Formula  Space group  Case  Theory  Energy relative to the unstrained cell [meV/atom]  Shear stress [GPa]
Sn2SeTe  R-3m  +2.25% shear strain between [1-100] and [0001]  PBE  2.065  0.987